Computed values

wurtzite GaN [P63mc], P on N's site, charge 0 / r2SCAN meta-GGA / Ga Bader charge (mean of 4 atoms, 2.2 Å from defect centre): 1.44 e / Bader charge of one Ga atom 3.2 Å from the defect center: 1.63 e / N Bader charge (mean of 10 atoms, 3.3 Å from defect centre): -1.61 e / Bader charge of one Ga atom 3.7 Å from the defect center: 1.62 e
bare a-InGaZnO4 surface, surface Ga atom (bonded to 3 O, and to C of the adsorbate; 1.0 Å below the adsorbate-free surface's top heavy atom) beside reacted AlEt3 (split into C4H10Al (on O) and C2H5 (on Ga)), θ = 0.86 nm⁻² / r²SCAN on r²SCAN+rVV10 geometries (remark: one small patch, and a learned potential made the glass; other products may be lower) / ground-state Bader charge of Ga: 1.67 e / final-state Bader charge of Ga, including the core-hole charge: 2.00 e
zinc-blende GaAs [F-43m], interstitial Mo, charge 0, atom: Ga with 4 As at 2.41 to 2.50 Å and 1 Mo at 2.56 Å, 2.6 Å from the defect / r2SCAN meta-GGA / ground-state Bader charge of Ga: 0.60 e / Δq_Bader(Ga) relative to the pristine bulk: -0.07 e
(010)-oriented β-Ga2O3 with a hydroxylated surface (terminal OH: 5.8 × 10¹⁴ cm⁻², bridging OH: 5.8 × 10¹⁴ cm⁻²), Ga atom (in C2H6Ga; bonded to 2 C, and to 2 O of the surface) of the adsorbed product of the step O-H* + GaMe3 → O-GaMe2* + CH4, θ = 0.73 nm⁻² / r²SCAN on r²SCAN+rVV10 geometries (remark: the product may have lower forms) / ground-state Bader charge of Ga: 1.50 e / final-state Bader charge of Ga, including the core-hole charge: 1.82 e / adsorbate's uptake of Bader electrons in response to core ionisation (overstates the charge transfer): 0.27